Simulation summary

A Br-on-Se substitution in a sheet of tungsten diselenide (WSe$_2$) (site fraction 1/24) was studied in DFT (PBE) (remark: doubtful: it includes the strain energy of another functional's geometry), where its substitution energy E$_{sub}$ equals 1.71 eV.
A sheet of H4FeMnO4 (space group P2/m) (2 layers) was studied in rVV10 (remark: not the ground state), where its EA equals 1.86 eV.
Within LDA (VWN), a two-dimensional crystal of 2H-vanadium disulfide (1 layer thick) is found to have a magnetization M of 0.09 μB per atom.
Ca$_4$Sb$_2$Se (11$\bar{2}$0) (space group P$\bar{6}$m2) (thickness t = 9.9 Å) was studied in DFT (PBEsol), where its surface energy γ equals 0.46 J/m².
Within PW91, a two-dimensional crystal of tungstenite (tungsten disulfide) (space group P6$_3$/mmc) (1 layer thick) (remark: doubtful: it includes the strain energy of another functional's geometry) is found to have an enthalpy of formation of -0.86 eV per atom.
Within DFT-LDA, a two-dimensional crystal of SnSb$_2$Te$_4$ (space group R$\bar{3}$m) (2-layer-thick film) is found to have a cleavage energy E$_{cl}$ of 0.34 J/m².
Within r2SCAN+rVV10, Mg4Ir10CoNiB4 (space group P4/m) is found to have a magnetization M of 0.21 μB per atom.
Al substituting for Si in SnGe6Si (space group P3m1) (1 in 4) was studied in rev-vdW-DF2 (remark: doubtful: it includes the strain energy of another functional's geometry), where its substitution energy E$_{sub}$ equals -0.16 eV.
B33 ZrPt (001) (thickness t = 6.4 Å) was studied in DFT (PBEsol), where its surface energy γ equals 2.14 J/m².
Within DFT (PBE), the (11-20) surface of Sr2AgAuBi2 (space group P-6m2) (9.8 Å film) is found to have a surface energy γ of 0.56 J/m².
Within PET-OMat-S (machine-learned potential), Sr$_6$AlGaN$_6$ (space group P$\bar{6}$) is found to have a shear sound speed (polycrystalline) of 2.899 km s⁻¹ and a Debye temperature from elastic constants of 355.3 K.
Within r2SCAN+D3(BJ), Li$_6$Cl$_4$IBr (space group Cmmm) is found to have a K$_0$ of 32 GPa.
TiNbS$_4$ (space group Cmmm) was studied in AM05, where its density of states within about 0.4 eV of the Fermi energy equals 0.452 states/eV per atom.
Si4Ge3C (space group Cm) was studied in PET-MAD-S 1.6 (machine-learned potential), where its atomic volume equals 18.1 Å^3/atom.
Within PET-MAD-S 1.6 (machine-learned potential), a Pb-on-Sb substitution in BiSbSTe$_2$ (space group R3m) (site fraction 1/7) (remark: doubtful: it includes the strain energy of another functional's geometry) is found to have a substitution energy E$_{sub}$ of -0.77 eV.
Ta$_5$Nb (space group P2/m) was studied in DFT (PBEsol), where its computed bandgap energy equals 0.00 eV.
Within SevenNet-0 (machine-learned potential), Sc$_2$TaNbO$_8$ (space group P2) is found to have a K$_0$ of 165 GPa.
Neutral Si on the Ge site (site 2 of 2) in Ge$_3$Si (space group C2/m) (+0.8% biaxial strain in the (100) plane (cubic {111}), 32-atom supercell, Si-rich conditions) was studied in DFT-LDA (remark: doubtful: it includes the strain energy of another functional's geometry), where its E$_f$ equals 0.13 eV.
Within HSE06@PBE, SnSi$_3$ (100) (space group Pmn2$_1$) (4.0 Å slab, dangling bonds saturated with H) is found to have a computed minimum vertical band gap of 2.666 eV.
Within r2SCAN+rVV10, the neutral W vacancy in tetragonal tungsten trioxide (space group P4/nmm) (supercell of 32 atoms) is found to have a total spin moment m$_s$ of the cell of 6 Bohr magnetons and a maximum site-projected spin moment of 2.032 Bohr magnetons.
Within PET-OMAD-S (machine-learned potential), bcc strontium (311) (thickness t = 5.1 Å) is found to have a surface energy γ of 0.36 J/m².
A (110) slab of indium bismuthide (InBi) (space group F$\bar{4}$3m) (thickness t = 9.7 Å) was studied in DFT (PBE), where its surface energy γ equals 0.25 J/m².
Pb$_4$S$_3$Se (10$\bar{1}$0) (space group R$\bar{3}$m) (thickness t = 4.9 Å) was studied in DFT (PBE), where its mean nearest-neighbor separation equals 2.777 angstrom, its film thickness t from the outermost nuclear positions equals 3.228 angstrom and its shortest interatomic distance equals 2.714 angstrom.
Within DFT (PBEsol), the (100) surface of MgZn (space group Pmmn) (4.7 Å film) is found to have a surface energy γ of 1.13 J/m².